DFT results

## Co3Ni3Cu10 (Cmmm, #65)
PET-OMat-S (machine-learned potential) results
G_VRH: 57.82 GPa
E_Hill: 154.8 GPa
highest Γ-point phonon frequency of the simulation cell: 267.8 1/cm
mixing energy relative to Ni3Cu5 and Co3Cu5 in the Fmmm structure: 28.81 meV atom⁻¹
Voigt-Reuss-Hill Poisson ratio ν_VRH: 0.338
longitudinal wave speed cL in a polycrystal: 5.137 km s⁻¹

## Hf4Se5Te3 (Pm, #6)
rVV10 results
electronic density of states near the Fermi level (within about 0.4 eV): 0.179 states/eV per atom

## CePd2Si2 (I4/mmm, #139)
r2SCAN results
net magnetization: 0.16 Bohr magnetons per atom

## V3W6Cr2 (C2/m, #12)
r2SCAN results
minimum interatomic distance: 2.406 angstrom